First-principles data

Q: What does r2SCAN molecular dynamics give for one impact of a neutral 6.8 eV Xe atom on clean Pt(111) (30° off-normal incidence, aimed along a line 0.85 Å from one top-layer Pt atom and 1.93 Å from another, substrate temperature 0 K, depths relative to the highest substrate atom, negative above it) (remark: one trajectory, not a mean)?
A: The kinetic energy of the projectile (at 160.5 fs) is 2.16 eV, the kinetic energy of the projectile (at 196.5 fs) is 2.58 eV, the kinetic energy of the projectile (at 232.5 fs) is 2.62 eV, the kinetic energy of the projectile (at 268.5 fs) is 2.57 eV and the kinetic energy of the projectile (at 304.5 fs) is 2.53 eV.

Task: estimate the r2SCAN molecular dynamics result for one impact of a neutral 5 eV O atom on bare monoclinic HfO2(-111) (incident along the normal, aimed at a point 0.1 Å from the highest Hf atom, on a line that passes 1.69 Å from O at the top and 0.10 Å from Hf 0.9 Å below the top, slab at 0 K, depths below the host's highest atom, negative above it) (remark: the total energy wasn't well conserved; one trajectory, not a mean).
Answer: kinetic energy of the projectile (at 55 fs) 2.80 eV, kinetic energy of the projectile (at 66.8 fs) 1.85 eV, kinetic energy of the projectile (at 80 fs) 1.98 eV and kinetic energy of the projectile (at 93 fs) 1.89 eV